1. AsTe [I4/mmm, no. 139]: r2SCAN+rVV10 N(EF) 0.31 per eV per atom
2. WRu2Ir [Ama2]: r2SCAN N(EF) 0.63 per eV per atom
3. ZnGeTeO6 [P312]: r2SCAN 3d orbital population per Zn atom (occupied states) 10, barycentre of the filled part of the Zn 3d band referenced to the valence band edge Ev -3.83 eV, 4s orbital population per Ge atom (occupied states) 0.6, barycentre of the filled part of the Ge 4s band referenced to the valence band edge Ev -7.56 eV, 4p orbital population per Ge atom (occupied states) 0.9, barycentre of the filled part of the Ge 4p band referenced to the valence band edge Ev -4.48 eV
4. LaFeC [C2/m, no. 12]: r2SCAN mean atomic volume 18 Å3/atom
5. Sr₆Sb₂ON [Fm3̄m, no. 225]: r2SCAN+rVV10 (remark: metallic, and in good metals electrons carry most of the heat) Pugh's ratio B/G 1.41, compressional wave velocity 4.53 km/s, vt 2.74 km/s, vm 3.02 km/s, θD 301 K, minimum lattice thermal conductivity κ_min 0.62 W m-1 K-1
6. Ba₆Sn₂OS [Fm3̄m, no. 225]: HSE06 computed electronic band gap 0.0 eV
7. Hf₄AuZn₃ [Pmm2, no. 25]: r2SCAN imaginary part of the interband dielectric function at 0.5 eV 54, imaginary part of the interband dielectric function at 0.75 eV 45, imaginary part of the interband dielectric function at 1 eV 34, imaginary part of the interband dielectric function at 1.25 eV 24, imaginary part of the interband dielectric function at 1.5 eV 20, imaginary part of the interband dielectric function at 2 eV 13
8. SrRh₂Ga₃ [Cmcm, no. 63]: r2SCAN N(EF) 0.36 per eV per atom
9. PtAuZn [P2/m, no. 10]: r2SCAN average Bader volume of Pt 18.5 Å³, average Bader volume of Au 17.1 Å³, average Bader volume of Zn 10.6 Å³
10. Sr₂InPuO₆ [P2₁/c, no. 14]: r2SCAN magnitude of the spin contribution to the plutonium magnetic moment in the presence of SOC 2.56 Bohr magnetons, net spin moment with SOC 2.84 μB per formula unit
11. WNiPt [Imm2, no. 44]: r2SCAN plasma frequency 5.36 eV, rms band velocity at the Fermi level 5.26 ×10⁵ m/s, λ × ρ0 9.74 ×10⁻¹⁶ Ω m², minimum plasma frequency 3.52 eV, maximum plasma energy ħω_p 7.02 eV, ρ × λ (best axis) 6.01 ×10⁻¹⁶ Ω m²
12. zirconium diselenide [R3̄m, no. 166]: r2SCAN+rVV10 n-type DOS effective mass 1.3 m_e, Nc at 300 K 3.8e+19 per cm³, energy difference between the first and second conduction bands 2.19 eV, mh 0.41 m_e, m*_DOS,h 1.1 m_e, effective DOS Nv (T = 300 K) 2.7e+19 per cm³